First-principles data

MgSnSi2O6, sheet, two layers, parallel, Sn over Mg / HSE06+D3 (remark: doubtful) / ionization potential 3.0 eV
lutetium oxide bromide (LuOBr), nanosheet, two layers, parallel, Br over Br / HISS+SOC / ionization potential 8.2 eV
Sb₂SSe₂, nanosheet / r2SCAN+D4 / ionization potential 5.6 eV
GaTeSiAs, nanosheet, two layers, turned 180°, Te over Si / HSE12 (remark: doubtful) / ionization potential 6.0 eV
ZrSeHI, sheet / rev-vdW-DF2 (remark: doubtful) / ionization potential 4.7 eV
GaSe, sheet, two layers, turned 180°, Se over Se / LDA / ionization potential 5.8 eV
boron monoselenide (BSe), nanosheet, two layers, turned 180°, Se over Se / r2SCAN+D3(BJ) / ionization potential 5.7 eV
WSTe, nanosheet, two layers, turned 180°, S over W / LDA (remark: doubtful) / ionization potential 3.4 eV